According to DD-PBE0 on HSE06 geometries, the magnesium–tantalum complex (MgZr–TaZr) in monoclinic zirconia (charge 0, spin 1/2, about C1 symmetry, nucleus: Zr with 7 O at 2.03 to 2.27 Å, 2.2 Å from the atom with the most spin) (remark: this charge is never the stable one; the isotropic part is numerically unsure by about 3 MHz; the isotropic part lacks core polarization) has a ⁹¹Zr isotropic hyperfine coupling constant of 10.7 MHz.